Crystal; System; Method; Remark; Reaction energy (electronic) [eV]; ΔG at 200 °C with each gas at 1 bar [eV]; ΔG at 300 °C with each gas at 1 bar [eV]; ΔG at 400 °C with each gas at 1 bar [eV]
reaction of Ru(CH2CHCHCH2)(CO)3(g) with 4/3 HCHO(g) to give Ru(s), 2 C2H2(g), 13/3 CO(g) and 7/3 H2(g); -; rev-vdW-DF2; this method missed its lab check, putting depositions too far uphill; 7.56; 2.51; 1.62; 0.72
the reaction Mo((CH3)3CN)2(N(CH3)2)2(g) + 8 CH3OH(g) → Mo(s) + 2 HN(CH3)2(g) + 8 HCHO(g) + N2(g) + 8 CH4(g); -; optB88-vdW//rev-vdW-DF2; this method missed its lab check, putting depositions too far uphill; 4.08; -3.87; -5.25; -6.62
reaction Rh(Me-amd)(CO)2(g) + 2 (CH3)2NNH2(g) → Rh(s) + 2 CH3NCH2(g) + 4 HCN(g) + 2 CO(g) + 11/2 H2(g); Me-amd: N,N'-dimethylacetamidinate; r2SCAN+rVV10//rev-vdW-DF2; this method missed its lab check, putting depositions too far uphill; 9.58; 0.86; -0.60; -2.08